Q: What does r2SCAN give for Ca$_{5}$LaPt$_{6}$ [Cmmm]?
A: The field gradient's asymmetry (La) is 0.14.